DFT results

With GGA-PBEsol, we obtain for Co on the Ni site at the (101) twin boundary in MnP-type NiSi (solute coverage 0.99 atoms/nm²) (remark: not checked against measurements; a lower structure may exist; the solute's site lies off the boundary plane) a segregation energy from the same sort of site in bulk NiSi (negative if bound) (most stable site) of 0.08 eV.